* 4H-ZnSe, +1.2% (0001) biaxial strain: PBEsol (remark: doubtful) mean electronic relative permittivity 7.416, long-wavelength refractive index (mean over directions) 2.723; vs experimental value: unstrained ZnSe (F-43m): refractive index 2.4 (at 2500 nm); unstrained ZnSe (cubic, F-43m): electronic permittivity 5.9
* SiCO4 in Cmmm, No. 65, under an applied pressure of 10 GPa: HSE06@PBE calculated smallest direct gap 4.101 eV
* ordered Al0.75Ga0.25As in P-43m, No. 215, -2.25% (111) biaxial strain: PBEsol volume 22.1 Å³/atom
* BaSrTi2O6 in P4/mmm, No. 123, under an applied pressure of 3 GPa: PBE calculated band gap 1.82 eV; vs experimental value: Ba0.5Sr0.5TiO3 (alloy, Pm-3m): optical gap 3.2 eV (film, spin-coated at 8000 rpm on Si(100), annealed 850 C, reflectance Tauc plot)
* Ru in Fm-3m, No. 225: PBE bulk modulus 306 GPa; vs experimental value: Ru (P63/mmc): bulk modulus 320.8 GPa (298 K, isothermal)
* AlCu in P6_3/mmc, No. 194, at the lattice parameters of SnCu: rVV10 density of states within about 0.2 eV of the Fermi level 0.545 states/eV per atom, mean Fermi velocity 8.506 10⁵ m/s
* CsK2ScV2O8 in P-3m1, -1% uniaxial strain along [11-20]: PBE volume 16.6 Å³/atom
* Sn3PtSe8 in P-3m1, No. 164, -0.8% (0001) biaxial strain: r2SCAN+rVV10 strain normal to the (0001) plane 0.982 %
* HfNb4N5 in Immm, No. 71, under an applied pressure of 15 GPa: PBE calculated band gap 0.00 eV
* Si6CGe5 in P3m1, No. 156: PBEsol density of states within about 0.4 eV of the Fermi level 0.088 states/eV per atom
* MgHgZnTe3 in C222_1, No. 20: PBE (remark: doubtful: it includes the strain energy of another functional's geometry) energy relative to the Imm2 order 0.638 meV/atom
* MgSnO2 in P2_1/m, No. 11, -0.5% uniaxial strain parallel to [010]: revPBE+D3(BJ) volume 15.3 Å³/atom
* CoPt2Ni in I-4m2, No. 119: PBE density of states within about 0.2 eV of the Fermi level 1.145 states/eV per atom, mean Fermi velocity 2.977 10⁵ m/s, spin polarisation near the Fermi level -59.52 %, largest spin moment on one atom 1.923 μB
* B2NP in P3m1, No. 156: PBE (remark: doubtful: the gap is so narrow that the bands may be inverted) mean electron effective mass 0.42 m_e
* GaPO4 in I-4, No. 82, +2.4% uniaxial strain parallel to [110]: rSCAN mean electron effective mass 0.55 m_e
* LiSbTe2 in R-3m, No. 166: PBE formation energy -0.44 eV/atom